Computed values

| crystal | symmetry | method | remark | enthalpy of formation [eV atom⁻¹] | expt. |
|---|---|---|---|---|---|
| ilmenite-type zinc metatitanate | R-3 | r2SCAN | - | -2.66 | formation enthalpy -309.1 kcal/mol (298 K) |
| CsKNa<sub>2</sub>Te<sub>2</sub> | P-3m1 | mBEEF | doubtful: it includes the strain energy of another functional's geometry | -1.16 | - |
| In6NSbP2As2 | Cm | r2SCAN | - | -0.18 | - |
| Rb<sub>4</sub>KNaAs<sub>2</sub> | P-6m2 | LDA | doubtful: it includes the strain energy of another functional's geometry | -0.44 | - |
| Ti<sub>3</sub>TaIn<sub>2</sub> | P4/mmm | OFR2 | doubtful: it includes the strain energy of another functional's geometry | -0.17 | - |
| Ca<sub>4</sub>Mg<sub>2</sub>Co<sub>3</sub>Rh | C2 | HSE06 | doubtful | -0.09 | - |
| La<sub>3</sub>YNi<sub>4</sub>O<sub>10</sub> | Pm | HSE06 | - | -2.52 | - |
| Y<sub>2</sub>HfRh<sub>2</sub> | P4/mbm | LDA | doubtful: it includes the strain energy of another functional's geometry | -0.65 | - |
| MnPt5Ni6 | Cmmm | PET-OMat-S (machine-learned potential) | - | -0.14 | - |
| ZrVS2Se2 | P2/m | rev-vdW-DF2 | - | -1.12 | - |
| Ti<sub>6</sub>TaCo<sub>5</sub> | Immm | PET-OMat-S (machine-learned potential) | - | -0.28 | - |
| Ba<sub>2</sub>LaAu | P4mm | r2SCAN | - | -0.37 | - |
| TiSn<sub>4</sub>S<sub>5</sub>Se<sub>5</sub> | Cm | r²SCAN+D3(BJ) | - | -0.67 | - |
| In6NSb2PAs2 | Cm | HSE06 | doubtful: it includes the strain energy of another functional's geometry | -0.09 | - |
| V<sub>5</sub>B<sub>2</sub>C | I4/mcm | PET-OMAD-S (machine-learned potential) | - | -0.61 | - |
| W<sub>2</sub>Mo<sub>8</sub>AlNi | P-1 | HSE06 | - | 0.08 | - |
| Ti<sub>2</sub>Ru<sub>3</sub>Ga | P-3m1 | MS-B86bl | doubtful: it includes the strain energy of another functional's geometry | -0.74 | - |
| KCNSe | Pbcm | PBEsol | - | -0.29 | - |
| Na3Li3ZnNi2O6 | P31m | PBEsol | - | -1.32 | - |
| Al<sub>2</sub>GeTe | I-42d | PET-OMat-S (machine-learned potential) | - | -0.20 | - |
| Na<sub>2</sub>Fe<sub>2</sub>OSe<sub>2</sub> | I4/mmm | r2SCAN | - | -1.04 | - |
| Ti<sub>2</sub>Sn<sub>2</sub>SSe<sub>7</sub> | Cm | r²SCAN-L | doubtful: it includes the strain energy of another functional's geometry | -0.78 | - |
| discandium carbide (Sc<sub>2</sub>C) | R-3m | BEEF-vdW | doubtful: it includes the strain energy of another functional's geometry | -0.51 | - |
| osmium disilicide (OsSi<sub>2</sub>) | Cmce | rVV10 | doubtful: it includes the strain energy of another functional's geometry | -0.30 | formation enthalpy -24.6 kcal/mol, or -0.356 eV/atom (298 K) |
| LaInPo<sub>2</sub> | Amm2 | PET-MAD-S 1.6 (machine-learned potential) | - | -1.06 | - |
| InAlTe<sub>3</sub> | R3m | vdW-DF3-opt1 | - | -0.30 | - |
| RbAuS<sub>2</sub> | P4/mbm | r²SCAN+rVV10 | - | -0.75 | - |
| Ba<sub>3</sub>Se<sub>2</sub>Po | P-3m1 | r2SCAN | - | -2.20 | - |
| Sc<sub>3</sub>Mn<sub>2</sub>IrSn<sub>2</sub>Ge | Pm | r2SCAN | - | -0.67 | - |
| LaCuHf2N4 | Cmcm | PET-OMAD-S (machine-learned potential) | - | -1.37 | - |
| Si<sub>2</sub>C<sub>3</sub> | Cm | RPA@r²SCAN | - | 0.17 | - |
| Co<sub>2</sub>Pd<sub>3</sub>Ni<sub>2</sub> | R3m | SevenNet-l3i5 (machine-learned potential) | - | 0.09 | - |